DFT results

an O vacancy near the interface of orthorhombic HfO2(100) on amorphous SiO2, 1.9 Å into the amorphous SiO2 from interface 1, total charge 0, reaction: Si-Si + H2 → Si-H + H-Si by DFT-r2SCAN (remark: one path at one site in one model; may include a change elsewhere in the stack; the products have a lower arrangement; only H's modes are counted; not checked against measurements) → zero-point correction to the forward barrier (with hydrogen) 0.016 eV, zero-point correction to the forward barrier (with deuterium) 0.012 eV, zero-point correction to the reverse barrier (with hydrogen) -0.114 eV, zero-point correction to the reverse barrier (with deuterium) -0.080 eV, zero-point correction to the reaction energy (with hydrogen) 0.130 eV, zero-point correction to the reaction energy (with deuterium) 0.092 eV